First-principles data

MgVCoPd5 (P4/mmm) by GGA-PBEsol => largest atomic moment 1.56 μB, magnetisation 0.14 T, size of the spin polarisation at Fermi level 66 %, lead of parallel spins over the best other order 14 meV per magnetic atom
AlC (R-3m) by PET-MAD, harmonic, on a structure that the potential relaxed and DFT didn't => lowest optical phonon at Γ (negative if imaginary) by a learned potential 66 cm⁻¹, highest phonon at Γ without the LO shift by a learned potential 1867 cm⁻¹, lowest phonon among the waves that double the cell (negative if imaginary) by a learned potential 25 cm⁻¹, most imaginary phonon (negative, or 0 if there is none) by a learned potential 0 cm⁻¹, top of the phonon spectrum by a learned potential 1867 cm⁻¹, mean phonon frequency by a learned potential 495 cm⁻¹
Zr2Ti2VMn5Ni2 (Cm) by r²SCAN => density 6.61 g/cm³, energy above competing phases 39 meV/atom, cohesive energy 4.46 eV/atom, states at Fermi level 0.76 per eV per atom
MnMoN2 (Pbcm) by r²SCAN => volume 10.0 Å³/atom
Cd2TeSe (P-4m2) by r2SCAN+rVV10 => bulk modulus 48 GPa
LaAlO3 (lanthanum aluminium oxide) (C2/c) by an optimally tuned hybrid (PBE-based, with a spin-orbit correction) => calculated excess of the least direct gap over the band gap, by the optimally tuned hybrid 0.03 eV
Na2SrTi3Se6 (C2/m) by revTPSS => volume 21.9 Å³/atom
Cs10Ge4MoS16 (Cm) by r²SCAN => formation energy -1.14 eV/atom
ScVAsSe2 (P21/m) by r2SCAN+rVV10 => largest atomic moment 1.18 μB, magnetisation 0.00 T, lead of parallel spins over the best other order -2 meV per magnetic atom
W2Si2O7 (C2/m) by HSE => formation energy -2.06 eV/atom
MoB (molybdenum monoboride) (P-6m2) by r²SCAN => calculated band gap 0.00 eV; vs expt.: MoB (β, Cmcm): band gap 0 eV (metallic, no gap)
NiAl3O5 (Pmmm), double counting: following, bands: r2scan, kelvin: 600 by r2SCAN+DMFT at 600 K, paramagnetic => gap of the paramagnet by DMFT 1.5 eV, paramagnet's largest lasting local moment along one axis by DMFT 1.02 μB, largest instantaneous local moment along one axis by DMFT 1.13 μB
Sr5Sn2Ge (I4/mmm) by r²SCAN => density 3.95 g/cm³, energy above competing phases 297 meV/atom, cohesive energy 2.87 eV/atom, states at Fermi level 0.73 per eV per atom
NbWB2 (I41md), (001) facet by r²SCAN => surface energy 3.01 J/m2
FeSb2O4 (P42/mbc) by r2SCAN+U+rVV10 => formation energy -1.50 eV/atom
InTa2N2 (P21/c) by r²SCAN => formation energy -1.02 eV/atom